DFT results

r2SCAN predicts that Sc6CSe3S2 in #12 has a number of electrons in occupied 3d states per Sc atom of 1.9, a normalized first moment of the occupied Sc 3d projected density of states about E_F of -3.35 eV, a number of electrons in occupied 2p states per C atom of 3.5, a normalized first moment of the occupied C 2p projected density of states about E_F of -2.98 eV, a number of electrons in occupied 4p states per Se atom of 4.8 and a normalized first moment of the occupied Se 4p projected density of states about E_F of -4.62 eV.
r2SCAN predicts that ZrZn2Si in #123 has a σ_abs/V for a small spherical nanoparticle in water at λ = 400–700 nm of 11 μm²/μm³ and a σ_abs/V for a small spherical nanoparticle in water at λ = 700–1350 nm of 7.5 μm²/μm³.